DFT results

| compound | symmetry | theory | remark | highest-frequency Γ mode without LO–TO splitting [cm-1] |
|---|---|---|---|---|
| CdHg2S3 | No. 44 | MACE-MPA-0 (machine-learned potential) | without LO-TO splitting | 254 |